Ni2ZnB2 (Cmmm) by r2SCAN+rVV10 -> total magnetic moment per atom 0.00 μB per atom
Fe3GeN (P-4m2) by r²SCAN -> formation energy from the elements 0.01 eV/atom
S2O3F4 (P1) by r2SCAN+D3 -> ρ 2.54 g/cm^3
BiMnO(AsO4) (C2/c) by r2SCAN+U -> calculated Eg (direct) 1.54 eV